Calculated properties

Calculations on the point defect $\mathrm{Ni_{Ge}}$ in rutile germanium dioxide (P4$_2$/mnm, No. 136) with r²SCAN yield a r$_{min}$(Ni–O), charge state q = 0 of 1.87 Å, a displacement of Ni from the lattice site in charge state 0 of 0.00 Å, a r$_{min}$(Ni–O), charge state q = -1 of 1.88 Å, a displacement of Ni from the lattice site in charge state -1 of 0.00 Å, a r$_{min}$(Ni–O), charge state q = -2 of 1.97 Å and a displacement of Ni from the lattice site in charge state -2 of 0.00 Å.
Calculations on the gas-phase dissociation Pt(MeCp)HMe2⁻ (rearranged) → Pt(MeCp)Me2⁻ + H with ωB97M-V//ωB97X-D3(BJ) (remark: not checked against measurements) yield a dissociation energy D_0 of 1.38 eV.
With rev-vdW-DF2, we obtain for the reaction SiH2Cl2* → SiH2Cl* + Cl* on Si-terminated Mo3Si(110) precovered with 3.0 CO per nm² (1.35 nm² cell) (remark: not checked against measurements; an adsorbed state may be short-lived; it may split as it lands) a ΔE of reaction with adsorbates at infinite separation of -0.04 eV.
With r²SCAN ΔSCF, we obtain for the point defect $\mathrm{Ir_{i}}$ in 4H-silicon carbide (4H polytype, charge +1, atom: Si with 3 C at 1.81 to 2.00 Å and 1 Ir at 2.18 Å, 2.2 Å from the defect) (remark: such values missed their lab check; the frozen core may make Si's shifts 10 to 20% too large) a Si 2p binding energy shift with respect to the corresponding site in the pristine bulk of 0.36 eV, a Si 2p core-level binding energy shift relative to the average over Si sites in the perfect crystal of 0.34 eV, an initial-state term of ΔE$_B$(Si 2p) (defective minus perfect crystal, same site) of 0.66 eV and a final-state relaxation contribution to the Si 2p BE shift from the perfect-lattice value at the same site of -0.30 eV.
With HISS, we obtain for a vanadium-on-Ga substitution in zinc-blende gallium antimonide (net spin 2 μB at charge 0 and 3 μB at charge -1) (remark: from an extrapolated curve; such barriers missed their lab check, and real ones can be far lower) a classical activation energy for electron capture at charge 0, from the CC diagram of 0.67 eV.
Calculations on diffusion of Cl toward the bulk at the Co/Si-terminated CoSi$_2$(110) surface (1.2 Cl atoms/nm², from its most stable site on the surface to that up to 2.15 Å deep) with rev-vdW-DF2 (remark: not checked against measurements; a lower route may have been missed; the saddle leads to a state with a displaced host atom) yield a zero-point-exclusive overall barrier height of 6.27 eV, a barrier zero-point correction ΔZPE of 0 eV and a rate prefactor ν at 300 °C of 1.4e+12 s⁻¹.
With HSE06 on r²SCAN geometries, we obtain for a Zn atom (bonded to 4 O; 2.41 Å from the defect) at interstitial H (charge +1; as a hydroxyl; nearest metals Zn at 2.2 Å, Zn at 2.4 Å, Ga at 2.4 Å, In at 2.7 Å and Zn at 2.8 Å) in In-Ga-Zn oxide (amorphous, 1:3:6 metal atomic ratio) (remark: such values missed their lab check; a learned potential made the glass) a C_Q(⁶⁷Zn) of -16.4 MHz.
Calculations on the reaction C-C + HBr → C-Br + H-C of one molecule with one C-C bond in hydrogenated amorphous carbon (a-C:H, 36 at.% H, C$_{96}$H$_{54}$ cell) (at one 1.58 Å bond picked for a low transition state, with the attacked C bonded to 1 H and 2 C, and the leaving C to 4 C at angles of 91°, 113° and 133° to the bond) with r²SCAN on r²SCAN+rVV10 geometries (remark: the same calculation in r2SCAN+rVV10 missed its lab check on reaction energies; the glass is a bond-switching model; the search may have missed a lower form) yield a ΔE$_r$ with respect to the isolated gas molecule and the empty glass host (exothermic if < 0) of -0.67 eV.
With r²SCAN on r²SCAN+rVV10 geometries, we obtain for the reaction W-O + H2O → W-OH + H-O of one molecule with one W-O bond in WO$_3$ in non-crystalline form (lowest found in a search over such bonds) (remark: the same calculation in r2SCAN+rVV10 missed its lab check on reaction energies; a learned potential made the glass; its cells are open ones, with large voids; the search is unsure in glasses with a metal) a ΔE$_r$ with respect to the isolated gas molecule and the empty glass host (exothermic if < 0) of -1.14 eV.
With ωB97X-D3(BJ), we obtain for the gas-phase silylation reaction Co(CH$_2$CHCH$_2$)(CO)$_3$ + Si$_2$Cl$_6$ → Co(SiCl$_3$)(CO)$_3$ + SiCl$_3$CH$_2$CHCH$_2$ (remark: an atom bridges the metal and another atom in the product) a new Si–C bond length in the second product of 1.85 Å, a second-product Mayer bond order for the newly created Si–C bond of 1.10 and a partial atomic charge of silicon in the second product (Hirshfeld method) of 0.36 e.
With PBEsol, we obtain for a random distribution of interstitial fluorine in tantalum (Ta) (Im$\bar{3}$m, No. 229) (12.0 per 100 lattice sites) (remark: not fully relaxed) a volumetric mass density of 16.2 g cm⁻³ and a ΔV/V$_0$ vs. the defect-free crystal with equal site count (uncertainty ≥ 0.5 percentage points) of 6.8 %.
Calculations on C on Si's site next to Ti on Si's site in beta-Si3N4 (P63/m) (net spin 0 μB at charge -2 and 1 μB at charge -3, in a metastable form at charge -3) with DD-r²SCAN (remark: the spin is unsure) yield a configuration coordinate displacement ΔQ for the -2/-3 transition of 1.38 amu^½ Å and a maximum ionic displacement between the -2 and -3 charge states of 0.18 Å.
Calculations on an O atom (bonded to 3 Ga; 3.23 Å from the defect) at interstitial H (charge -1; as H on metal; nearest metals Ga at 1.6 Å, Ga at 1.9 Å, Ga at 2.9 Å, Ga at 3.0 Å and Ga at 3.4 Å) in am-Ga$_2$O$_3$ with r²SCAN (remark: not checked against measurements; a learned potential made the glass; usually not the lowest form at this charge; includes a lasting rearrangement of the glass; without the cell's charged background, about 0.2 eV higher per unit of positive charge; with the core hole its sign may differ) yield a ΔE$_B$(O 1s, initial state) with respect to the pristine-film O average of -0.41 eV and an O 1s binding energy shift in the initial-state approximation, relative to the same atom without the defect of 0.00 eV.
With PBEsol on HSE06 geometries, we obtain for the point defect $\mathrm{Hg_{Sn}}$ in cassiterite (tin dioxide) (charge -1, spin 1/2, about C2h symmetry, nucleus: O with 2 Sn at 2.03 Å and 1 Hg at 2.14 Å, 2.14 Å from the atom with the most spin, mean of 2 alike) a ¹⁷O isotropic hyperfine coupling constant of -62.9 MHz, a ¹⁷O dipolar hyperfine coupling T (A∥ = a$_{iso}$ + 2T) of -22.8 MHz, a ¹⁷O quadrupole coupling constant of 7.85 MHz and a net unpaired spin inside the atomic Voronoi polyhedron of 0.145 electrons.
With HSE06 on r²SCAN geometries, we obtain for an O atom (bonded to 1 In and 3 Zn at 1.93 to 2.14 Å) in In-Ga-Zn oxide (amorphous, 2:1:3 metal atomic ratio) (defect-free, quenched sample 5) (remark: such values missed their lab check; a learned potential made the glass) a ¹⁷O C_Q of -1.58 MHz.
With r²SCAN molecular dynamics, we obtain for one impact of a neutral 15 eV Ar atom on GaN(0001) with 75% of a monolayer of Cl, counted per top Ga atom (incident along the normal, on a line that passes 1.42 Å from Cl 1.8 Å above the top and 0.16 Å from Ga 0.1 Å below the top, slab at 0 K, depths below the host's highest atom, negative above it) (remark: one trajectory, not a mean) a distance between the projectile and the closest atom at time 1.3 fs of 3.69 Å, a distance between the projectile and the closest atom at time 8.9 fs of 3.10 Å, a distance between the projectile and the closest atom at time 16.6 fs of 2.55 Å, a distance between the projectile and the closest atom at time 24.7 fs of 2.13 Å, a distance between the projectile and the closest atom at time 30.3 fs of 2.04 Å and a distance between the projectile and the closest atom at time 34.4 fs of 2.12 Å.
Calculations on an O atom (bonded to 2 In and 1 Ga; 2.62 Å from the defect) at interstitial H (charge -1; as H on metal; nearest metals Ga at 1.7 Å, In at 1.9 Å, Ga at 2.8 Å, Ga at 3.0 Å and Ga at 3.0 Å) in In-Ga-Zn oxide (amorphous, 2:3:1 metal atomic ratio) with LAK on r²SCAN geometries (remark: such values missed their lab check; a learned potential made the glass; usually not the lowest form at this charge) yield a ¹⁷O C_Q of 3.07 MHz.
With r²SCAN+rVV10 on rev-vdW-DF2 geometries, we obtain for an ordered monolayer of the phosphonic acid C8H19O3P (R-PO(OH)2 → RPO3H* + ½ H2, R = octyl) on bare Re(0001) substrate (4.36 molecules per nm², 2 per cell) (remark: not checked against measurements) a ΔE$_{rxn}$ per molecule (vs uncoated surface + gas, negative if favourable) of -3.15 eV and a bare-substrate work function of 5.17 eV.
Calculations on an ordered monolayer of the phosphonic acid C11H25O3P (R-PO(OH)2 → RPO3H* + ½ H2, R = undecyl) on bare Pt(111) substrate (5 molecules per nm², 1 per cell) with r²SCAN+rVV10 on rev-vdW-DF2 geometries (remark: this kind of calculation missed its lab check; such changes were mostly too negative; includes a rearrangement of the surface) yield a ΔWF upon coating of -2.22 eV.
With r²SCAN+rVV10, we obtain for the band of the Si-O stretch of OH bonded to Si (mixed with the motion of the slab's own bonds; 2 modes per cell) at the reacting site before the step O-HfBr3* + H → O-HfBr2* + HBr (earlier: HfBr4 binds at O-H and loses Br as HBr) on (101) surface of α-cristobalite SiO$_2$ with 4.9 Q³ silanols/nm² (1.6 nm² cell) (remark: not checked against measurements) a surface-normal component of the infrared intensity per cell of 36 km/mol.
With r²SCAN with HSE06 band edges, we obtain for the point defect $\mathrm{Cr_{i}}$ in Al$_7$BN$_8$ (Cm, No. 8) (an ordered alloy, in the growth that favours it most, with chemical potentials relative to the elements of 0 eV for Cr) (remark: a lower state may be missing; not checked against measurements) a defect formation energy at the valence band maximum (q = +2) of -0.92 eV, a defect formation energy at the valence band maximum (q = +1) of 0.84 eV, a defect formation energy at the valence band maximum (q = 0) of 3.91 eV, a defect formation energy at the valence band maximum (q = -1) of 7.41 eV, a defect formation energy at the valence band maximum (q = -2) of 11.91 eV and a defect formation energy at the valence band maximum (q = -3) of 16.44 eV.
With HISS, we obtain for C on O's site in hexagonal La2O3 (P-3m1) (net spin 1 μB at charge +5 and 0 μB at charge +4, in a metastable form at charge +5) (remark: it has rearranged away from the named sites; one charge is never the lowest (negative U); an unsure charge correction; such barriers missed their lab check, and real ones can be far lower) a Marcus barrier height for electron trapping at the defect with charge +5 of 1.56 eV.
With HSE06 ΔSCF on r²SCAN geometries, we obtain for a Zn atom (neighbours O at 1.87, 1.89 and 1.89 Å; nearest metal Zn at 2.86 Å; 2.53 Å from the defect) at an O vacancy (charge +2; the missing O was bonded to 1 In and 3 Zn; nearest metals Zn at 2.4 Å, Zn at 2.5 Å, Zn at 2.7 Å, Zn at 3.1 Å and In at 3.1 Å) in amorphous In-Zn-O with In:Zn = 1:5 (remark: not checked against measurements; a learned potential made the glass; includes a lasting rearrangement of the glass; without the cell's charged background, about 0.2 eV higher per unit of positive charge) a core-electron binding energy shift ΔCEBE of Zn 2p from the Zn mean in the defect-free film of 0.97 eV.
Calculations on AlH2Cp(ads) → AlH$_2$(ads) + C5H5(ads) on Al/Ru-terminated RuAl (110) with RPBE//rev-vdW-DF2 (remark: only an estimate, as no saddle converged; further bonds break past the saddle) yield a saddle-point energy with respect to the gaseous reactant of -1.95 eV.
Calculations on an unsupported (0001) film with a thickness of 1.04 nm, made of Pt$_2$Al$_3$ (P$\bar{3}$m1, No. 164) (10 atomic layers, both faces Al-terminated and cut 0.97 Å above the next Pt layer) with r²SCAN (remark: not checked against measurements) yield a per-atom excess energy E$_{exc}$ vs. bulk (0 K) of 0.309 eV atom⁻¹ and an excess energy per unit nominal surface area at 0 K of 1.61 J m-2.
With PBEsol on HSE06 geometries, we obtain for interstitial H (charge +1; 2.4 Å into the amorphous HfO2 from the SiO2/HfO2 interface nearest the channel's lower face; nearest its centre are H at 0.0 Å, O at 1.0 Å and O at 2.3 Å) in a stack of HfO2/SiO2 on Si(110) (remark: atoms' shifts narrowly missed their lab check; one small model of the interface) an initial-state shift in the 1s binding energy of one oxygen atom caused by the defect centered 3.5 Å away of 0.18 eV, an initial-state contribution to the defect-induced O 1s binding-energy shift ΔE$_B$ of an individual atom 3.6 Å from the defect center (algebraically lower of 2 distinct shifts at that distance) of 0.04 eV, a defect-induced O 1s core-level binding energy shift (initial-state approximation, single atom at 3.6 Å from the defect centre, higher-valued of 2 groups there) of 0.18 eV and an initial-state shift in the 4f binding energy of one hafnium atom caused by the defect centered 3.6 Å away of 0.04 eV.
With r²SCAN+rVV10, we obtain for a substrate-free ZrO$_2$ film 8 cation layers thick, cut parallel to the (101) plane of the tetragonal P42/nmc crystal (indexed on a 3.6 × 3.6 × 5.2 Å cell, with 4 × (O replaced by 2 F) on each face per 45 Å² cell) (remark: the same calculation in HSE06 missed its lab check; it may have no barrier to the lower form; only metastable; the k-mesh can miss a band edge) an E$_{vac}$ − E$_{VBM}$(bulk) on the side with the lower vacuum level of 8.32 eV.
With r²SCAN molecular dynamics, we obtain for the recoil ejection of InF from the surface of fluorinated bixbyite In2O3(111), with 10.1 F per nm² (kick along the outward normal to the group InF as a whole with ligands that it shared with its neighbours, which has 2 In-O, 3 In-F and 1 F-In bonds to the surface and whose In lies 1.32 Å below the highest atom, 1.78 nm² cell at 0 K, one trajectory after a recoil of 11.77 eV, the departing fragment being the kicked atoms with any ligands that hung on them, less any that have broken away) a retarding force on the leaving fragment at 14.14 fs of 3.66 eV/Å, a retarding force on the leaving fragment at 26.03 fs of 3.28 eV/Å, a retarding force on the leaving fragment at 41.62 fs of 3.02 eV/Å, a retarding force on the leaving fragment at 57.14 fs of 2.92 eV/Å, a retarding force on the leaving fragment at 75.17 fs of 1.85 eV/Å and a retarding force on the leaving fragment at 95.58 fs of 2.39 eV/Å.
With harmonic transition-state theory on r²SCAN+rVV10//rev-vdW-DF2, we obtain for the reaction cod* → cyclo[CCH2CH2CHCHCH2CH2CH]* + H* on Ir(100) (cod: 1,5-cyclooctadiene) (remark: the same calculation in rev-vdW-DF2 missed its lab check on barriers) a log10 of the rate constant of the forward reaction in s⁻¹ at 200 °C of 9.4, a log10 of the rate constant of the forward reaction in s⁻¹ at 300 °C of 10.1, a log10 of the rate constant of the forward reaction in s⁻¹ at 400 °C of 10.6, a log10 of the reverse rate constant in s⁻¹ at 300 °C, per site at unit coverages of 5.0 and a base-10 logarithm of the reactive sticking coefficient at 300 °C of 0.0.
With LAK on r²SCAN geometries, we obtain for an O atom (bonded to 2 In and 1 Ga; 2.77 Å from the defect) at interstitial H (charge -1; as H on metal; nearest metals Ga at 1.6 Å, Ga at 2.0 Å, Ga at 2.9 Å, Ga at 3.0 Å and In at 3.1 Å) in amorphous In-Ga-O with In:Ga = 1:2 (remark: such values missed their lab check; a learned potential made the glass; usually not the lowest form at this charge) a ¹⁷O C_Q of 4.77 MHz.
With ωB97M-V//ωB97X-D3(BJ), we obtain for the gas-phase dissociative ionization e⁻ + Cu(nacnac)(N2) → Cu(N2)⁺ + nacnac + 2 e⁻ (nacnac: N,N'-dimethyl-2,4-pentanediiminato) (remark: not checked against measurements) a 0 K thermochemical limit for the reaction of 10.65 eV.
Calculations on a wurtzite-phase GaN(0001) capacitor with SrO-terminated SrVO$_3$(001) top and bottom electrodes shorted together (8 cation planes thick, cubic perovskite SrVO3 strained to fit the film, abrupt single-domain model) with spin-polarized r²SCAN+rVV10 on geometries relaxed without spin (remark: the same calculation in r2SCAN+rVV10 missed its lab check; an electrode reconstructed; sensitive to spin; carriers spilled into the film in r2SCAN+rVV10, so barriers and fields reflect a pinned band edge, not the interface; includes any change in the interface's bonding) yield a Δφ$_{Bn}$ on switching P from pointing toward the electrode to pointing away from it of 3.43 eV.